Calculated properties

When Ti2Ni2In (P4/mbm) is calculated with r2SCAN meta-GGA, the interband part of Im ε(ω) at a photon energy of 0.5 eV is 32, the interband part of Im ε(ω) at a photon energy of 0.75 eV is 38, the interband part of Im ε(ω) at a photon energy of 1 eV is 37, the interband part of Im ε(ω) at a photon energy of 1.25 eV is 35, the interband part of Im ε(ω) at a photon energy of 1.5 eV is 26 and the interband part of Im ε(ω) at a photon energy of 2 eV is 27. We ran r²SCAN+rVV10 on As<sub>2</sub>Sb (C2/m, monoclinic) and found that its interband part of Im ε(ω) at a photon energy of 3 eV is 27 and its interband part of Im ε(ω) at a photon energy of 5 eV is 7.6. When Ca<sub>3</sub>Cu<sub>2</sub>Si<sub>4</sub> (C2/m, monoclinic) is calculated with r2SCAN meta-GGA, the interband part of Im ε(ω) at a photon energy of 3 eV is 10 and the interband part of Im ε(ω) at a photon energy of 5 eV is 6.9. When Cu<sub>4</sub>La<sub>3</sub>Y (P4/mmm, tetragonal) is calculated with r2SCAN meta-GGA, the interband part of Im ε(ω) at a photon energy of 3 eV is 8.8 and the interband part of Im ε(ω) at a photon energy of 5 eV is 8.1. When Ge<sub>3</sub>Hf<sub>5</sub>N (P6<sub>3</sub>/mcm, hexagonal) is calculated with r2SCAN meta-GGA, the interband part of Im ε(ω) at a photon energy of 0.5 eV is 45, the interband part of Im ε(ω) at a photon energy of 0.75 eV is 34, the interband part of Im ε(ω) at a photon energy of 1 eV is 24, the interband part of Im ε(ω) at a photon energy of 1.25 eV is 20, the interband part of Im ε(ω) at a photon energy of 1.5 eV is 16 and the interband part of Im ε(ω) at a photon energy of 2 eV is 16. We ran r2SCAN meta-GGA on L10 MnGa (P4/mmm) and found that its interband part of Im ε(ω) at a photon energy of 0.5 eV is 38, its interband part of Im ε(ω) at a photon energy of 0.75 eV is 50, its interband part of Im ε(ω) at a photon energy of 1 eV is 39, its interband part of Im ε(ω) at a photon energy of 1.25 eV is 28, its interband part of Im ε(ω) at a photon energy of 1.5 eV is 21 and its interband part of Im ε(ω) at a photon energy of 2 eV is 17. When BiSnTe<sub>2</sub> (Cmcm, orthorhombic) is calculated with r²SCAN+rVV10, the interband part of Im ε(ω) at a photon energy of 0.5 eV is 83, the interband part of Im ε(ω) at a photon energy of 0.75 eV is 48, the interband part of Im ε(ω) at a photon energy of 1 eV is 43, the interband part of Im ε(ω) at a photon energy of 1.25 eV is 41, the interband part of Im ε(ω) at a photon energy of 1.5 eV is 37 and the interband part of Im ε(ω) at a photon energy of 2 eV is 37. When Pd9Ag2Sb (P4/mmm) is calculated with r2SCAN meta-GGA, the interband part of Im ε(ω) at a photon energy of 0.5 eV is 176, the interband part of Im ε(ω) at a photon energy of 0.75 eV is 80, the interband part of Im ε(ω) at a photon energy of 1 eV is 48, the interband part of Im ε(ω) at a photon energy of 1.25 eV is 32, the interband part of Im ε(ω) at a photon energy of 1.5 eV is 27 and the interband part of Im ε(ω) at a photon energy of 2 eV is 18. When CSiTa<sub>2</sub> (P6<sub>3</sub>/mmc, hexagonal) is calculated with r2SCAN meta-GGA, the interband part of Im ε(ω) at a photon energy of 3 eV is 16 and the interband part of Im ε(ω) at a photon energy of 5 eV is 10. We ran r2SCAN meta-GGA on Sc<sub>2</sub>Sn<sub>5</sub> (Pmmn, orthorhombic) and found that its interband part of Im ε(ω) at a photon energy of 0.5 eV is 93, its interband part of Im ε(ω) at a photon energy of 0.75 eV is 67, its interband part of Im ε(ω) at a photon energy of 1 eV is 53, its interband part of Im ε(ω) at a photon energy of 1.25 eV is 42, its interband part of Im ε(ω) at a photon energy of 1.5 eV is 34 and its interband part of Im ε(ω) at a photon energy of 2 eV is 25. We ran r2SCAN meta-GGA on NiPZr<sub>2</sub> (P2<sub>1</sub>/m, monoclinic) and found that its interband part of Im ε(ω) at a photon energy of 3 eV is 14 and its interband part of Im ε(ω) at a photon energy of 5 eV is 12. When IrInGe (Pnma) is calculated with r2SCAN meta-GGA, the interband part of Im ε(ω) at a photon energy of 3 eV is 13 and the interband part of Im ε(ω) at a photon energy of 5 eV is 13. When Pd<sub>2</sub>Pt<sub>9</sub>Ti (P4/mmm, tetragonal) is calculated with r2SCAN meta-GGA, the interband part of Im ε(ω) at a photon energy of 3 eV is 15 and the interband part of Im ε(ω) at a photon energy of 5 eV is 5.1. When BaBi<sub>2</sub>Pd (Cmcm, orthorhombic) is calculated with r²SCAN+rVV10, the interband part of Im ε(ω) at a photon energy of 0.5 eV is 48, the interband part of Im ε(ω) at a photon energy of 0.75 eV is 36, the interband part of Im ε(ω) at a photon energy of 1 eV is 24, the interband part of Im ε(ω) at a photon energy of 1.25 eV is 17, the interband part of Im ε(ω) at a photon energy of 1.5 eV is 15 and the interband part of Im ε(ω) at a photon energy of 2 eV is 12. When Al<sub>2</sub>Au<sub>6</sub>Pd (C2/m, monoclinic) is calculated with r2SCAN meta-GGA, the interband part of Im ε(ω) at a photon energy of 0.5 eV is 98, the interband part of Im ε(ω) at a photon energy of 0.75 eV is 63, the interband part of Im ε(ω) at a photon energy of 1 eV is 38, the interband part of Im ε(ω) at a photon energy of 1.25 eV is 19, the interband part of Im ε(ω) at a photon energy of 1.5 eV is 14 and the interband part of Im ε(ω) at a photon energy of 2 eV is 12. When Pt<sub>4</sub>Sb (Imma, orthorhombic) is calculated with r2SCAN meta-GGA, the interband part of Im ε(ω) at a photon energy of 0.5 eV is 65, the interband part of Im ε(ω) at a photon energy of 0.75 eV is 55, the interband part of Im ε(ω) at a photon energy of 1 eV is 44, the interband part of Im ε(ω) at a photon energy of 1.25 eV is 35, the interband part of Im ε(ω) at a photon energy of 1.5 eV is 37 and the interband part of Im ε(ω) at a photon energy of 2 eV is 31. When CHf<sub>2</sub> (R-3m, rhombohedral) is calculated with r2SCAN meta-GGA, the interband part of Im ε(ω) at a photon energy of 3 eV is 8.2 and the interband part of Im ε(ω) at a photon energy of 5 eV is 8.0. We ran r2SCAN meta-GGA on CdHg<sub>2</sub>Ti (P4/mmm, tetragonal) and found that its interband part of Im ε(ω) at a photon energy of 0.5 eV is 44, its interband part of Im ε(ω) at a photon energy of 0.75 eV is 24, its interband part of Im ε(ω) at a photon energy of 1 eV is 18, its interband part of Im ε(ω) at a photon energy of 1.25 eV is 17, its interband part of Im ε(ω) at a photon energy of 1.5 eV is 16 and its interband part of Im ε(ω) at a photon energy of 2 eV is 15. We ran r2SCAN meta-GGA on Chevrel-phase Mo<sub>6</sub>NaSe<sub>8</sub> and found that its interband part of Im ε(ω) at a photon energy of 3 eV is 12 and its interband part of Im ε(ω) at a photon energy of 5 eV is 12. When CMo<sub>2</sub> (P-31m, trigonal) is calculated with r2SCAN meta-GGA, the interband part of Im ε(ω) at a photon energy of 3 eV is 21 and the interband part of Im ε(ω) at a photon energy of 5 eV is 12. We ran r2SCAN meta-GGA on Ti5WGa4 (P4/mmm) and found that its interband part of Im ε(ω) at a photon energy of 3 eV is 17 and its interband part of Im ε(ω) at a photon energy of 5 eV is 12. We ran r2SCAN meta-GGA on BP<sub>4</sub>Rh<sub>10</sub> (R-3m, rhombohedral) and found that its interband part of Im ε(ω) at a photon energy of 3 eV is 8.6 and its interband part of Im ε(ω) at a photon energy of 5 eV is 11. When IrTi<sub>4</sub>Zn (P4/mmm, tetragonal) is calculated with r2SCAN meta-GGA, the interband part of Im ε(ω) at a photon energy of 0.5 eV is 23, the interband part of Im ε(ω) at a photon energy of 0.75 eV is 32, the interband part of Im ε(ω) at a photon energy of 1 eV is 31, the interband part of Im ε(ω) at a photon energy of 1.25 eV is 32, the interband part of Im ε(ω) at a photon energy of 1.5 eV is 31 and the interband part of Im ε(ω) at a photon energy of 2 eV is 32. When Au<sub>3</sub>Ca<sub>2</sub>SnZn<sub>4</sub> (P-4m2, tetragonal) is calculated with r2SCAN meta-GGA, the interband part of Im ε(ω) at a photon energy of 3 eV is 6.6 and the interband part of Im ε(ω) at a photon energy of 5 eV is 5.7.